Computed values

crystal, system, functional, remark, log10 of the rate constant from the adsorbed state in s⁻¹ at 250 °C
a-SiO2 with a surface OH coverage of 4.1 per nm², "reaction O-[C3H9Si]* + Hf(MeCp)2Me(OMe) → O-Hf(MeCp)2(OMe)* + [C3H9Si]Me (Hf(MeCp)2Me(OMe) = methoxo(methyl)bis(methylcyclopentadienyl)hafnium) at a full inhibitor layer of (dimethylamino)trimethylsilane (bound by SiMe3(NMe2) + H* → SiC3H9* + C2H7N; 2.8 per nm²), less one molecule per cell,, 1.45 nm² supercell, gas pressure 10 Pa", transition-state theory on rev-vdW-DF2//r2SCAN+rVV10, not checked against measurements; an unconfirmed saddle; one patch of a glass that a learned potential made; the slab has a lower form; with estimated vibrations, -10.7
amorphous Si3N4 surface with 4.3 NH2 nm⁻² and 4.3 NH nm⁻², "reaction [C4H11N]* + HfCl4 → [C4H11N]·HfCl4 at a full inhibitor layer of butylamine (bound by BuNH2 → C4H11N*; 1.7 per nm²), less one molecule per cell,, 1.16 nm² supercell, gas pressure 10 Pa", transition-state theory on ωB97M-V//r2SCAN+rVV10, not checked against measurements; its edge-sharing tetrahedra may be unusually reactive; one patch of a glass that a learned potential made; the reference layer relaxed to a lower form; the slab has a lower form; with estimated vibrations, -9.8